Simulation summary

When aqueous [CeF5]²⁻ (trigonal bipyramidal, doublet) is calculated with B3LYP-D4/C-PCM with no outer waters, the minimum bond length r_min(Ce–F) is 2.271 Å and the length of the longest cerium–fluorine bond is 2.311 Å.